When gaseous Zn(NCO)⁻ (singlet, anion of: (isocyanato)zinc) is calculated with ωB97X-D3(BJ), the internuclear separation R(Zn–N) is 2.167 Å.